## amorphous HfO2 with 6.7 OH per nm², N atom (in C4H13HfN2O; bonded to 2 C and Hf) of the adsorbed product of the step O-Hf(NMe2)3* + H2O → O-Hf(NMe2)2(OH)* + HNMe2 (earlier: Hf(NMe2)4 binds at O-H and loses NMe2 as HNMe2), coverage 0.84 per nm²
r2SCAN on r2SCAN+rVV10 geometries results
remark: one small patch, and a learned potential made the glass; the product may have lower forms
Bader atomic charge q(N) in the electronic ground state: -1.31 e
Bader charge of N with the core hole (hole charge included): -1.20 e
number of electrons gained by the adsorbate on core-hole formation from Bader analysis, which overestimates the charge transfer: 0.19